Relaxed structures from a DFT study of Si on Al's site near the interface of Al2O3 on Si(001)

They can include metastable forms and reference structures, such as a clean host or a free molecule. Learned potentials proposed many of the starting structures, and made any amorphous part.

A periodic cell (Al53H4O93Si105, charge -1), relaxed in r2SCAN:
255
Lattice="10.8885 0 0 0 10.8885 0 0.0498 0.3116 31.9149" pbc="T T T"
O 1.476 4.213 0.031
O 3.967 7.09 0.045
Si 8.522 2.387 0.453
Si 0.239 5.234 0.513
Si 5.052 5.934 0.507
Si 6.024 10.379 0.47
Si 0.022 0.171 0.597
Si 2.925 8.244 0.607
Si 7.773 8.73 0.642
Si 2.563 3.128 0.682
Si 6.92 1.28 1.793
Si 9.577 4.061 1.822
Si 1.357 6.919 1.792
Si 6.785 6.947 1.807
Si 1.43 1.481 1.943
Si 4.261 9.635 1.904
Si 9.514 9.685 1.906
Si 4.098 4.314 1.954
Si 5.546 2.808 3.092
Si 8.198 5.521 3.096
Si 2.858 0.121 3.209
Si 0.021 8.268 3.171
Si 0.022 2.797 3.298
Si 2.696 5.62 3.291
Si 5.501 8.243 3.316
Si 8.199 0.087 3.351
Si 6.861 4.178 4.514
Si 9.543 6.895 4.528
Si 1.423 9.636 4.529
Si 4.181 1.505 4.559
Si 1.373 4.207 4.623
Si 4.097 6.926 4.646
Si 9.565 1.464 4.666
Si 6.845 9.605 4.678
Si 0.074 0.089 5.944
Si 2.78 2.84 5.932
Si 5.492 5.529 5.917
Si 5.485 0.13 5.978
Si 8.197 2.859 5.961
Si 0.013 5.574 5.956
Si 8.226 8.238 5.973
Si 2.747 8.306 5.966
Si 1.417 1.468 7.309
Si 6.851 1.491 7.338
Si 4.133 4.197 7.299
Si 9.555 4.214 7.33
Si 1.39 6.936 7.321
Si 6.84 6.889 7.317
Si 9.597 9.629 7.308
Si 4.106 9.658 7.332
Si 2.752 0.116 8.7
Si 8.237 0.115 8.67
Si 0.037 2.833 8.669
Si 5.478 2.859 8.682
Si 2.777 5.565 8.66
Si 8.205 5.563 8.702
Si 0.049 8.297 8.693
Si 5.483 8.28 8.67
Si 4.12 1.489 10.026
Si 1.402 4.207 10.015
Si 9.563 6.958 10.042
Si 6.865 9.644 10.026
Si 9.572 1.478 10.072
Si 6.845 4.204 10.059
Si 4.132 6.917 10.053
Si 1.388 9.651 10.082
Si 5.521 0.156 11.357
Si 2.744 2.83 11.376
Si 8.178 2.834 11.431
Si 0.046 5.593 11.361
Si 5.533 5.592 11.434
Si 2.76 8.273 11.413
Si 8.21 8.302 11.431
Si 0.028 0.118 11.468
Si 4.155 4.162 12.689
Si 9.54 4.272 12.703
Si 4.18 9.67 12.672
Si 1.403 1.502 12.803
Si 6.828 1.465 12.833
Si 1.379 6.915 12.78
Si 6.9 6.951 12.849
Si 9.518 9.664 12.851
Si 2.821 5.505 14.012
Si 10.844 2.926 14.056
Si 5.529 8.409 14.106
Si 2.852 10.978 14.065
Si 5.442 2.847 14.162
Si 8.274 5.561 14.224
Si 10.876 8.261 14.17
Si 8.15 11.024 14.279
Si 4.145 6.963 15.266
Si 1.438 4.178 15.371
Si 1.428 9.666 15.378
Si 9.498 1.65 15.525
Si 6.819 4.189 15.525
Si 4.093 1.464 15.567
Si 9.595 6.933 15.695
Si 6.764 9.676 15.727
Si 0.451 0.594 16.437
Si 2.15 2.275 16.589
Si 5.689 5.898 16.648
Si 2.67 8.131 16.626
Si 0.516 5.794 16.769
Si 7.947 2.735 17.037
Si 7.975 8.101 17.047
Si 5.59 0.431 17.105
O 1.572 7.006 17.174
O 6.853 6.9 17.291
O 6.969 1.384 17.512
H 4.896 5.347 17.763
O 3.595 8.724 17.796
H 0.13 0.308 17.863
O 0.427 5.032 18.217
O 2.187 2.364 18.251
O 8.526 8.758 18.414
O 8.264 3.382 18.457
O 5.183 0.39 18.734
Al 1.645 0.873 19.33
Al 1.074 3.64 19.284
O 1.534 10.05 19.302
Al 7.037 0.914 19.415
Al 3.752 8.3 19.465
O 8.798 0.641 19.617
O 2.516 4.694 19.593
O 5.46 7.663 19.582
O 0.371 2.059 19.749
Al 1.177 6.078 19.748
O 5.429 4.737 19.821
O 7.924 5.661 19.85
Al 6.262 6.199 20.031
O 2.267 7.498 20.004
Al 8.662 9.669 19.951
Al 7.62 3.81 20.139
O 10.702 7.241 20.087
O 6.576 2.32 20.313
O 6.909 10.193 20.3
Al 4.476 0.222 20.442
Al 0.88 8.809 20.382
O 2.937 1.075 20.53
Al 3.92 4.464 20.585
O 0.301 4.714 20.59
Al 9.836 1.618 20.675
Al 9.116 6.694 20.691
O 4.306 9.416 20.726
O 10.2 9.683 20.82
Al 6.054 8.734 20.997
O 9.055 3.157 21.136
O 8.09 8.163 21.099
O 4.176 3.075 21.627
O 6.096 6.68 21.781
O 5.247 0.759 21.954
O 6.933 4.097 22.045
O 3.42 5.542 22.005
O 10.581 0.97 22.139
Al 2.896 1.921 22.094
Al 5.87 2.529 22.085
Al 10.435 4.563 22.149
O 1.397 9.21 22.135
O 9.072 5.75 22.209
O 1.601 3.155 22.359
Al 10.669 10.05 22.562
Al 4.653 6.518 22.773
O 6.27 9.18 22.764
O 7.385 1.718 22.918
Al 8.21 8.491 22.926
Al 8.353 3.167 22.953
Al 2.194 4.696 22.992
Al 6.704 10.972 22.978
Al 7.216 5.607 23.1
O 0.744 5.676 23.061
O 10.002 8.314 23.167
O 2.184 0.92 23.331
O 3.984 8.02 23.287
O 8.42 10.269 23.28
Al 0.52 1.979 23.434
O 10.107 3.282 23.388
Al 2.418 8.813 23.478
O 5.263 2.74 23.982
O 5.488 5.582 23.979
Al 0.048 7.058 23.984
O 7.651 7.165 23.964
O 7.976 4.39 24.29
Al 4.954 9.221 24.33
O 10.898 10.666 24.331
O 2.993 4.173 24.445
O 5.71 10.859 24.523
Al 4.751 4.226 24.736
O 1.472 7.889 24.656
O 3.169 9.799 24.787
Al 9.232 10.466 24.883
Al 1.967 0.446 25.129
Al 4.975 1.43 25.104
O 0.991 2.151 25.198
O 10.256 6.254 25.374
Al 8.877 5.149 25.566
O 3.348 1.588 25.7
Al 7.371 7.691 25.658
O 5.684 8.291 25.657
O 8.508 9.054 25.675
Al 2.284 3.168 25.872
O 8.551 0.635 26.118
Al 1.998 8.51 26.309
O 7.696 6.11 26.444
O 4.498 4.359 26.511
O 5.816 2.004 26.558
O 1.842 4.917 26.564
O 1.451 10.273 26.641
O 9.879 4.339 26.772
O 3.467 7.435 26.807
Al 0.287 5.777 26.944
Al 7.336 1.37 27.097
Al 3.376 5.698 27.103
O 0.828 7.529 27.286
Al 5.174 8.091 27.439
Al 8.207 9.745 27.353
Al 4.717 2.859 27.714
O 7.24 8.278 27.679
O 2.757 2.883 27.785
Al 9.722 2.988 27.813
O 10.889 1.737 27.902
O 9.905 9.671 27.864
O 8.002 2.661 28.032
Al 0.355 10.893 28.037
Al 7.611 6.582 28.183
O 7.044 10.904 28.168
O 5.662 6.528 28.287
O 4.696 9.427 28.368
Al 10.615 8.168 28.532
O 9.445 6.88 28.553
O 0.529 5.199 28.705
O 4.441 1.354 28.802
Al 1.904 4.145 28.914
O 3.333 5.233 28.88
Al 2.706 1.502 29.015
O 5.668 3.741 28.961
Al 5.458 10.756 29.101
O 1.926 10.855 29.22
O 7.955 5.215 29.306
Al 5.038 5.349 29.421
Al 7.388 3.571 29.474
O 9.836 3.466 29.561
Al 9.809 5.371 29.594
O 1.593 2.642 29.93
O 10.604 11.166 29.858
Al 10.759 2.033 30.041
O 0.46 8.74 29.972
Si 1.014 10.15 30.569
O 5.739 10.875 30.819
O 5.521 5.533 31.048
O 7.663 2.987 31.075
O 10.3 5.954 31.152
H 8.243 8.654 31.176
O 2.377 9.55 31.394
H 3.445 2.831 31.518
O 9.988 1.823 31.805

A periodic cell (Al53H4O93Si105, net moment 1 μB), relaxed in r2SCAN:
255
Lattice="10.8885 0 0 0 10.8885 0 0.0498 0.3116 31.9149" pbc="T T T"
O 1.474 4.221 0.03
O 3.962 7.095 0.046
Si 8.52 2.39 0.443
Si 0.235 5.238 0.505
Si 5.047 5.938 0.501
Si 6.021 10.383 0.463
Si 0.012 0.182 0.592
Si 2.922 8.25 0.606
Si 7.77 8.734 0.635
Si 2.56 3.133 0.673
Si 6.919 1.284 1.785
Si 9.572 4.064 1.812
Si 1.352 6.924 1.787
Si 6.782 6.953 1.799
Si 1.426 1.486 1.934
Si 4.093 4.318 1.95
Si 4.26 9.639 1.902
Si 9.51 9.691 1.898
Si 5.542 2.811 3.085
Si 8.194 5.526 3.087
Si 2.852 0.126 3.203
Si 0.015 8.274 3.166
Si 8.192 0.094 3.348
Si 0.014 2.805 3.292
Si 2.691 5.626 3.286
Si 5.499 8.247 3.312
Si 4.18 1.506 4.55
Si 6.86 4.179 4.503
Si 9.541 6.895 4.518
Si 1.422 9.638 4.52
Si 1.371 4.207 4.614
Si 4.096 6.927 4.638
Si 9.566 1.463 4.657
Si 6.846 9.604 4.671
Si 0.072 0.089 5.942
Si 2.778 2.84 5.929
Si 5.492 5.53 5.913
Si 5.482 0.133 5.973
Si 8.194 2.862 5.956
Si 0.009 5.577 5.952
Si 8.226 8.239 5.971
Si 2.745 8.308 5.962
Si 1.418 1.467 7.301
Si 6.853 1.489 7.327
Si 4.134 4.195 7.29
Si 9.556 4.212 7.322
Si 1.391 6.934 7.312
Si 6.842 6.887 7.309
Si 9.598 9.626 7.302
Si 4.108 9.657 7.324
Si 2.752 0.116 8.7
Si 8.237 0.114 8.669
Si 0.038 2.831 8.668
Si 5.479 2.858 8.68
Si 2.777 5.564 8.658
Si 8.203 5.562 8.702
Si 0.049 8.296 8.693
Si 5.484 8.279 8.669
Si 4.123 1.486 10.019
Si 1.404 4.205 10.008
Si 4.134 6.914 10.046
Si 9.565 6.954 10.036
Si 6.867 9.641 10.019
Si 9.573 1.476 10.066
Si 6.846 4.199 10.053
Si 1.391 9.648 10.075
Si 5.522 0.153 11.359
Si 2.745 2.828 11.379
Si 8.18 2.832 11.434
Si 0.046 5.588 11.362
Si 5.53 5.588 11.437
Si 2.763 8.271 11.415
Si 8.212 8.3 11.432
Si 0.028 0.114 11.469
Si 4.156 4.157 12.689
Si 9.541 4.269 12.701
Si 4.181 9.668 12.669
Si 1.403 1.499 12.797
Si 6.827 1.463 12.829
Si 1.379 6.912 12.774
Si 6.901 6.947 12.843
Si 9.517 9.664 12.848
Si 2.818 5.502 14.021
Si 10.843 2.921 14.062
Si 5.531 8.409 14.111
Si 2.853 10.976 14.068
Si 5.442 2.844 14.172
Si 8.275 5.558 14.228
Si 10.877 8.257 14.171
Si 8.147 11.022 14.283
Si 4.151 6.957 15.262
Si 1.438 4.169 15.373
Si 1.427 9.664 15.371
Si 9.495 1.645 15.524
Si 6.823 4.187 15.524
Si 4.091 1.46 15.569
Si 9.596 6.93 15.688
Si 6.764 9.679 15.727
Si 0.442 0.581 16.445
Si 2.144 2.264 16.6
Si 2.673 8.13 16.629
Si 5.69 5.896 16.656
Si 0.517 5.788 16.776
Si 7.946 2.732 17.048
Si 5.587 0.432 17.12
Si 7.98 8.102 17.052
O 1.574 7.004 17.153
O 6.856 6.902 17.277
O 6.965 1.384 17.513
H 4.902 5.344 17.772
O 3.601 8.721 17.793
H 0.111 0.284 17.864
O 0.428 5.029 18.217
O 2.189 2.357 18.255
O 8.535 8.762 18.409
O 8.268 3.387 18.459
O 5.174 0.391 18.738
Al 1.646 0.87 19.347
Al 1.068 3.64 19.297
O 1.535 10.049 19.292
Al 7.038 0.912 19.431
Al 3.76 8.294 19.466
O 8.798 0.642 19.619
O 2.511 4.691 19.599
O 5.468 7.662 19.574
O 0.367 2.055 19.746
O 5.421 4.742 19.818
Al 1.179 6.077 19.769
O 7.923 5.662 19.852
Al 6.26 6.197 20.043
O 2.269 7.498 19.995
Al 8.664 9.668 19.955
O 10.705 7.241 20.091
Al 7.624 3.812 20.151
O 6.576 2.325 20.313
O 6.909 10.187 20.29
Al 0.882 8.811 20.382
Al 4.472 0.218 20.454
O 2.934 1.072 20.543
Al 3.918 4.466 20.592
O 0.292 4.713 20.593
Al 9.835 1.617 20.683
Al 9.118 6.692 20.699
O 4.309 9.411 20.726
O 10.204 9.687 20.817
Al 6.059 8.729 21
O 9.056 3.156 21.14
O 8.094 8.164 21.098
O 4.175 3.074 21.628
O 6.092 6.689 21.783
O 5.254 0.757 21.955
O 6.932 4.101 22.045
O 3.418 5.546 22.007
O 10.585 0.97 22.141
Al 2.892 1.928 22.103
Al 5.87 2.53 22.09
O 1.4 9.213 22.133
Al 10.436 4.561 22.159
O 9.072 5.748 22.214
O 1.596 3.16 22.362
Al 10.671 10.051 22.565
Al 4.65 6.522 22.778
O 6.277 9.183 22.763
O 7.385 1.72 22.919
Al 8.21 8.494 22.93
Al 8.352 3.168 22.96
Al 2.194 4.699 22.999
Al 6.708 10.973 22.985
Al 7.215 5.609 23.107
O 0.744 5.679 23.06
O 10.003 8.315 23.165
O 2.183 0.926 23.337
O 3.985 8.026 23.288
O 8.425 10.273 23.282
Al 0.517 1.975 23.444
O 10.105 3.28 23.396
Al 2.418 8.816 23.48
O 5.262 2.74 23.981
O 5.487 5.582 23.979
Al 0.047 7.061 23.986
O 7.652 7.167 23.966
O 7.973 4.391 24.293
Al 4.953 9.223 24.335
O 10.902 10.67 24.332
O 2.994 4.173 24.448
O 5.711 10.859 24.526
Al 4.752 4.226 24.738
O 1.471 7.891 24.655
O 3.168 9.802 24.789
Al 9.235 10.47 24.887
Al 1.969 0.446 25.133
Al 4.974 1.43 25.104
O 0.989 2.15 25.21
O 10.255 6.253 25.374
Al 8.876 5.15 25.568
O 3.349 1.589 25.703
Al 7.372 7.694 25.661
O 5.684 8.292 25.659
O 8.509 9.059 25.679
Al 2.285 3.168 25.875
O 8.56 0.643 26.12
Al 1.998 8.508 26.31
O 7.697 6.112 26.446
O 4.496 4.358 26.512
O 5.817 2.005 26.557
O 1.842 4.916 26.568
O 1.449 10.273 26.642
O 9.879 4.338 26.771
O 3.466 7.436 26.806
Al 0.287 5.776 26.943
Al 7.336 1.37 27.093
Al 3.377 5.699 27.103
O 0.826 7.528 27.285
Al 5.172 8.092 27.439
Al 8.208 9.743 27.358
Al 4.716 2.859 27.712
O 7.238 8.28 27.681
O 2.753 2.881 27.785
Al 9.714 2.991 27.814
O 10.874 1.732 27.936
O 9.905 9.671 27.876
O 7.996 2.662 28.032
Al 0.357 10.886 28.032
Al 7.608 6.583 28.184
O 7.045 10.905 28.167
O 5.659 6.528 28.286
O 4.692 9.426 28.37
Al 10.616 8.162 28.533
O 9.44 6.882 28.557
O 0.524 5.199 28.706
O 4.442 1.355 28.801
Al 1.902 4.146 28.907
O 3.33 5.234 28.88
Al 2.709 1.503 29.015
O 5.663 3.74 28.962
Al 5.458 10.757 29.094
O 1.926 10.855 29.216
O 7.949 5.216 29.308
Al 5.035 5.349 29.417
Al 7.382 3.573 29.47
O 9.829 3.468 29.564
Al 9.804 5.371 29.591
O 1.594 2.643 29.932
O 10.61 11.153 29.88
Al 10.76 2.03 30.017
O 0.474 8.728 29.972
Si 1.021 10.143 30.558
O 5.737 10.877 30.816
O 5.515 5.534 31.047
O 7.651 2.989 31.075
O 10.291 5.958 31.152
H 8.246 8.657 31.172
O 2.377 9.565 31.401
H 3.446 2.834 31.516
O 9.982 1.826 31.8

A periodic cell (Al53H4O93Si105, net moment 1 μB), relaxed in r2SCAN:
255
Lattice="10.8885 0 0 0 10.8885 0 0.0498 0.3116 31.9149" pbc="T T T"
O 4.015 7.121 0.025
Si 8.394 2.533 0.515
Si 0.252 5.295 0.497
Si 5.086 5.949 0.51
Si 6.009 10.444 0.468
Si 7.729 8.775 0.61
Si 10.69 0.401 0.741
Si 2.569 3.208 0.661
Si 3.014 8.255 0.67
Si 6.873 1.34 1.818
Si 9.574 4.143 1.823
Si 1.369 6.966 1.785
Si 6.794 6.985 1.81
Si 1.436 1.563 1.922
Si 4.286 9.7 1.939
Si 9.475 9.683 1.885
Si 4.093 4.361 1.962
Si 5.503 2.843 3.118
Si 8.203 5.58 3.111
Si 2.834 0.17 3.201
Si 0.015 8.302 3.159
Si 8.188 0.126 3.334
Si 0.006 2.851 3.285
Si 2.696 5.668 3.296
Si 5.511 8.278 3.33
Si 6.852 4.217 4.511
Si 9.544 6.94 4.547
Si 1.407 9.679 4.522
Si 4.148 1.545 4.583
Si 1.365 4.25 4.63
Si 9.558 1.499 4.654
Si 4.095 6.967 4.655
Si 6.847 9.647 4.692
Si 0.06 0.127 5.944
Si 5.487 5.562 5.922
Si 5.467 0.164 5.983
Si 2.76 2.877 5.951
Si 8.188 2.888 5.954
Si 10.892 5.61 5.967
Si 2.734 8.344 5.961
Si 8.224 8.276 5.986
Si 1.402 1.5 7.314
Si 6.843 1.521 7.334
Si 4.126 4.228 7.303
Si 9.549 4.237 7.329
Si 6.837 6.919 7.318
Si 1.386 6.968 7.321
Si 4.094 9.688 7.332
Si 9.592 9.665 7.314
Si 2.741 0.143 8.7
Si 8.227 0.144 8.673
Si 0.022 2.855 8.676
Si 5.47 2.884 8.681
Si 2.769 5.593 8.662
Si 8.198 5.586 8.7
Si 0.042 8.325 8.695
Si 5.471 8.303 8.669
Si 4.113 1.511 10.026
Si 1.395 4.229 10.017
Si 9.558 6.978 10.041
Si 6.857 9.665 10.025
Si 9.562 1.499 10.082
Si 6.84 4.225 10.061
Si 4.125 6.938 10.057
Si 1.382 9.674 10.086
Si 5.513 0.174 11.355
Si 2.737 2.848 11.376
Si 8.17 2.852 11.433
Si 0.037 5.61 11.36
Si 5.526 5.608 11.433
Si 2.751 8.291 11.412
Si 8.202 8.318 11.428
Si 0.019 0.134 11.471
Si 4.153 4.174 12.689
Si 9.534 4.286 12.704
Si 4.174 9.684 12.667
Si 1.397 1.516 12.802
Si 6.824 1.477 12.831
Si 1.372 6.929 12.777
Si 6.895 6.962 12.847
Si 9.511 9.675 12.849
Si 2.814 5.516 14.007
Si 10.837 2.938 14.057
Si 5.519 8.417 14.1
Si 2.847 10.986 14.06
Si 5.442 2.857 14.164
Si 8.266 5.567 14.228
Si 10.868 8.27 14.169
Si 8.144 0.142 14.278
Si 4.141 6.969 15.263
Si 1.436 4.189 15.368
Si 1.428 9.668 15.374
Si 9.494 1.654 15.527
Si 6.818 4.191 15.539
Si 4.096 1.466 15.561
Si 9.589 6.935 15.695
Si 6.76 9.673 15.721
Si 0.458 0.604 16.421
Si 2.157 2.282 16.572
Si 2.665 8.132 16.623
Si 5.677 5.9 16.65
Si 0.513 5.799 16.767
Si 7.948 2.727 17.044
Si 7.963 8.092 17.04
Si 5.588 0.423 17.096
O 1.569 7.009 17.188
O 6.839 6.896 17.315
O 6.961 1.378 17.52
H 4.877 5.361 17.768
O 3.59 8.718 17.802
H 0.156 0.326 17.856
O 2.194 2.354 18.241
O 0.428 5.031 18.219
O 8.503 8.748 18.415
O 8.275 3.344 18.482
O 5.195 0.368 18.743
Al 1.08 3.622 19.249
Al 1.617 0.851 19.283
O 1.511 10.026 19.296
Al 7.024 0.889 19.407
Al 3.735 8.274 19.459
O 8.787 0.612 19.614
O 2.524 4.673 19.582
O 5.438 7.624 19.606
O 0.354 2.052 19.705
Al 1.176 6.049 19.741
O 5.453 4.69 19.835
O 7.934 5.62 19.864
Al 8.651 9.642 19.942
Al 6.272 6.167 20.021
O 2.259 7.473 20.017
Al 7.621 3.782 20.143
O 10.701 7.206 20.097
O 6.586 2.289 20.332
O 6.911 10.175 20.345
Al 4.444 0.204 20.423
Al 0.867 8.777 20.361
O 2.9 1.048 20.514
Al 9.836 1.605 20.639
Al 3.925 4.427 20.567
O 0.317 4.677 20.595
Al 9.128 6.643 20.701
O 4.288 9.398 20.719
O 10.179 9.629 20.818
Al 6.03 8.713 20.982
O 8.086 8.113 21.096
O 9.075 3.142 21.169
O 4.147 3.04 21.632
O 6.116 6.618 21.787
O 5.221 0.732 21.944
O 3.418 5.497 21.999
O 10.61 0.932 22.069
Al 2.842 1.895 22.067
Al 5.859 2.498 22.071
O 6.936 4.055 22.069
Al 10.432 4.447 22.142
O 1.39 9.207 22.124
O 9.091 5.703 22.236
O 1.542 3.093 22.392
Al 10.66 10.033 22.527
Al 4.66 6.468 22.752
O 6.226 9.133 22.755
O 7.375 1.666 22.923
Al 8.216 8.445 22.894
Al 6.673 10.929 22.917
Al 8.334 3.118 22.978
Al 2.181 4.639 22.963
O 0.727 5.6 23.07
Al 7.23 5.576 23.099
O 10.005 8.304 23.191
O 2.208 0.881 23.349
O 3.989 7.966 23.279
O 8.359 10.215 23.276
O 10.081 3.182 23.45
Al 2.432 8.768 23.425
Al 0.452 1.834 23.5
O 5.297 2.726 23.975
O 5.492 5.573 23.995
Al 10.915 6.991 23.953
O 7.667 7.147 23.965
O 7.966 4.354 24.319
Al 4.995 9.168 24.291
O 10.787 10.79 24.27
O 3 4.119 24.415
O 5.729 10.823 24.513
O 1.469 7.842 24.594
Al 4.754 4.203 24.704
O 3.194 9.733 24.78
Al 9.162 10.469 24.848
Al 2.146 0.457 25.102
Al 5.076 1.422 25.098
O 1.048 2.066 25.297
O 10.263 6.182 25.379
Al 8.891 5.068 25.597
Al 7.413 7.67 25.648
O 3.453 1.585 25.734
O 5.727 8.282 25.658
O 8.566 9.039 25.725
Al 2.316 3.184 25.858
O 8.598 0.603 26.203
Al 2.047 8.46 26.195
O 4.477 4.321 26.488
O 1.862 4.94 26.507
O 7.743 6.101 26.46
O 1.461 10.253 26.488
O 5.89 2.013 26.566
O 9.905 4.229 26.809
O 3.488 7.428 26.77
Al 0.315 5.753 26.91
Al 3.39 5.693 27.073
Al 7.376 1.375 27.167
O 0.836 7.551 27.218
Al 5.194 8.098 27.424
Al 8.22 9.748 27.375
Al 4.719 2.849 27.668
O 7.25 8.288 27.71
Al 0.378 10.865 27.732
O 2.689 2.9 27.767
Al 9.704 2.983 27.986
O 9.934 9.723 27.988
O 7.995 2.65 28.159
Al 7.618 6.589 28.185
O 7.052 10.893 28.205
O 5.661 6.526 28.261
O 10.645 1.512 28.356
O 4.674 9.423 28.367
Al 10.649 8.143 28.484
O 9.451 6.909 28.562
O 4.407 1.335 28.748
O 0.547 5.243 28.681
O 5.607 3.758 28.944
O 3.32 5.266 28.86
Al 2.695 1.535 28.964
Al 1.907 4.188 28.972
O 1.797 10.871 29.023
Al 5.454 10.748 29.105
O 7.978 5.215 29.285
Al 5.01 5.383 29.418
Al 7.292 3.626 29.511
Al 9.826 5.411 29.616
O 9.945 3.53 29.664
O 1.639 2.638 29.938
O 0.577 8.71 29.897
Al 10.829 2.075 30.207
Si 1.368 9.978 30.382
O 5.683 10.929 30.815
O 0.425 0.317 31.032
O 5.532 5.556 31.027
O 7.574 3.107 31.106
O 10.333 6.065 31.133
H 8.204 8.704 31.139
O 2.561 9.597 31.357
H 3.459 2.917 31.497
O 9.819 1.918 31.785
O 1.519 4.571 31.86
